Calculated properties

compound	case	method	remark	result
bare C54-TiSi2(001)	surface Ti atom (bonded to H and 8 Si, and to C and Al of the adsorbate; 0.1 Å above the adsorbate-free surface's top heavy atom) beside reacted AlMe2Cl (inserted into a surface bond), coverage 0.64 per nm²	PBEsol ΔSCF on r²SCAN+rVV10 geometries	its lab check passed, but had no case like this; the thin slab distorts; the surface is metastable, as it has a lower form; other products may be lower	core-level Ti 2p3/2 binding-energy shift (relative to the substrate's own line) 0.63 eV
(111) surface of TiN with a full NH overlayer where the next nitrogen layer would lie	Ti atom (in Cl3Ti; bonded to 3 Cl, and to 3 N of the surface) of the adsorbed product of the step N-H* + TiCl4 → N-TiCl3* + HCl, θ = 1.08 nm⁻²	PBEsol ΔSCF on r²SCAN+rVV10 geometries	not checked against measurements; an idealized termination; the product may have lower forms; less sure for a transition metal in a compound	core-level Ti 2p3/2 binding-energy shift (relative to Ti bonded to 4 Cl in gaseous TiCl4, after adding the adsorbate-free surface's work function) -6.32 eV